Computed values

According to HSEsol, ordered Sr0.5Ca0.5S2 (P2/c, No. 13) has a calculated VBM–CBM gap of 2.57 eV.

At the SG4 level, La2ZnCu (Amm2, No. 38) shows a calculated VBM–CBM gap of 0.00 eV.

At the HSE level, Rh2NiZn4 (I4/mmm, No. 139) shows a calculated VBM–CBM gap of 0.00 eV.

At the GGA-PBEsol level, CuBiS2 (Pnma, No. 62) shows a calculated VBM–CBM gap of 0.44 eV. Measurements on it find a band gap of 1.65 eV.